Calculated properties

| Compound | Symmetry | System | Method | Result |
|---|---|---|---|---|
| Fe2CuAl3 | - | (110)-oriented slab, slab thickness of about 8 Å | PBEsol+DMFT | largest lasting moment of a d shell in the paramagnet 1.348 μB; largest instantaneous moment of a d shell 2.050 μB; mass enhancement of the quasiparticles 2.326 |
| rhombohedral Zr3TiNb3N8 | R-3m, #166 | neutral vacancy on the Zr sublattice, supercell of 30 atoms | GGA-PBEsol | density of states within about 0.4 eV of the Fermi level 0.306 states/eV per atom |
| hexagonal BaPd2Ga | P6_3/mmc, #194 | (10-10) surface plane, slab thickness = 3.8 Å | r2SCAN meta-GGA | density of states within about 0.2 eV of the Fermi level 0.563 states/eV per atom |
| trigonal RbCoO6I | P312, #149 | - | r2SCAN meta-GGA | density of states within about 0.4 eV of the Fermi level 0.326 states/eV per atom; spin polarisation near the Fermi level -95.33 %; largest spin moment on one atom 0.678 μB |
| Al2B4As3PSb2 | Cm | - | HSE06 hybrid DFT | density 4.652 g/cm³; mean distance to the nearest neighbour 2.169 Å; lattice constant a 19.35 Å; lattice constant b 3.667 Å; lattice constant c 6.352 Å; β of the conventional cell 109.2 ° |
| hexagonal Ti3Cu4Si2 | P-62m, #189 | (10-10) surface plane, slab thickness = 15.7 Å | vdW-DF3-opt2 | density of states within about 0.2 eV of the Fermi level 0.592 states/eV per atom |
| Li | - | (0001)-oriented slab, thickness ≈ 15 Å, Mn substituted for the outermost Li | GGA-PBEsol | density of states within about 0.2 eV of the Fermi level 0.695 states/eV per atom; spin polarisation near the Fermi level -33.52 %; largest spin moment on one atom 3.935 μB |
| rhombohedral HgZn5Te6 | R3, #146 | - | GGA-PBEsol | lattice constant a 7.496 Å; lattice constant c 21.37 Å |
| Te | Pm-3m | (001) surface, 9.5 Å film | r2SCAN+D3(BJ)+SOC | density of states within about 0.2 eV of the Fermi level 0.610 states/eV per atom |
| tetragonal HfPt2Ni | P4/mmm, #123 | Au at the Ni position, dopant: Au, 25% | vdW-DF-cx | density of states within about 0.4 eV of the Fermi level 0.507 states/eV per atom |
| CrB-type ZrSi | - | Pt at the Si position, sublattice concentration 1/12 | HSE06 hybrid DFT | density of states within about 0.4 eV of the Fermi level 0.351 states/eV per atom |
| LuSi2NbO8 | I-4 | neutral O vacancy (site 1 of 2), 60-atom cell | HSE06 hybrid DFT | mean outward shift of the defect site's first shell of neighbours -0.141 Å; largest shift of a host atom 0.143 Å |